Computed values

Compound, Case, Theory, Remark, ¹³C isotropic hyperfine parameter a_iso [MHz], ¹³C anisotropic hyperfine parameter b (A∥ = a + 2b) [MHz]
cubic diamond (carbon), "substitutional Mg adjacent to substitutional B, charge +1, spin 1, about C3v symmetry, nucleus: C with 3 C at 1.48 to 1.50 Å and 1 Mg at 1.92 Å, with the most spin, mean of 3 alike", r2SCAN on HSE06 geometries, in a test radical the isotropic part was over 25% off the all-electron value, 43.7, 24.5